| Crystal | Case | Method | Remark | Thermochemical reaction threshold ΔE(0 K) [eV] |
|---|---|---|---|---|
| the gas-phase dissociative ionization e⁻ + InH2Cl → InH2 + Cl⁺ + 2 e⁻ | - | PBE0-D3(BJ)//ωB97X-D3(BJ) | not checked against measurements | 17.12 |
| process SiCl3(g) + e⁻ → SiCl2(g) + Cl⁺(g) + 2e⁻ | - | ωB97M-V//ωB97X-D3(BJ) | not checked against measurements | 15.69 |
| gas-phase dissociative ionization e⁻ + AlMe(acac) → Al(acac) + CH3⁺ + 2 e⁻ | acac: acetylacetonato | ωB97M-V//ωB97X-D3(BJ) | not checked against measurements | 11.50 |
| reaction Rh(OAc)2(g) + e⁻ → Rh(OAc)⁻(g) + OAc(g) | - | B2GP-PLYP-D3(BJ)//ωB97X-D3(BJ) | not checked against measurements; a ground state's spin is unsure | 2.99 |
| SH⁻ + Nb(SH)3 fragmentation channel in DEA to gaseous Nb(SH)4 | - | CCSD(T)//ωB97X-D3(BJ) | not checked against measurements | 1.24 |
| dissociative attachment process e + SnFBr2 → F + SnBr2⁻ in the gas phase | - | ωB97M-V//ωB97X-D3(BJ) | not checked against measurements | 1.27 |
| reaction SnCl(OH)(g) + e⁻ → SnCl⁻(g) + OH(g) | - | ωB97M-V//ωB97X-D3(BJ) | not checked against measurements | 2.68 |
| IrHF + H⁻ channel of DEA to gaseous IrH2F | - | ωB97M-V//ωB97X-D3(BJ) | not checked against measurements; a ground state's spin is unsure | 2.33 |
| the gas-phase dissociative ionization e⁻ + PtOCl → PtCl + O⁺ + 2 e⁻ | - | r²SCAN-D4//ωB97X-D3(BJ) | not checked against measurements; a ground state's spin is unsure | 18.44 |
| gas-phase dissociative electron attachment e⁻ + Nb(NtBu)Cl3 → NbCl3⁻ + NtBu | - | ωB97M-V//ωB97X-D3(BJ) | not checked against measurements | 3.29 |
| gas-phase dissociative electron attachment e⁻ + YCl2(NEtMe) → YCl(NEtMe)⁻ + Cl | - | B2GP-PLYP-D3(BJ)//ωB97X-D3(BJ) | not checked against measurements | 4.37 |
| the gas-phase dissociative ionization e⁻ + HfF2(OH) → HfF2⁺ + OH + 2 e⁻ | - | CCSD(T)//ωB97X-D3(BJ) | not checked against measurements | 13.27 |